Computed values

We ran PBE0-D3(BJ) on the gas-phase reaction Fe(triaz)3 → Fe(triaz)2 + triaz (triaz: 1,3-diisopropyltriazenido) (remark: a ground state's spin is unsure) and found that its minimum Fe-N distance to the leaving ligand in the reactant is 1.932 angstrom, its d_max(Fe-N) to the leaving ligand in the reactant is 1.952 angstrom, its cumulative Wiberg-Mayer bond order of the leaving ligand to the remaining fragment is 0.95, its Bader charge of the leaving ligand in the reactant is -0.49 e and its electronic dissociation energy to unrelaxed fragments is 312 kJ mol⁻¹.